Computed values

According to PBEsol+D3(BJ), ordered ZnSn0.5Ge0.5O3 (R3) has a theoretical smallest direct gap of 1.421 eV. According to GGA-PBE, PbGe4Se2Te3 (I4mm) (remark: doubtful: the gap is so narrow that the bands may be crossed or inverted) has a theoretical smallest direct gap of 0.074 eV.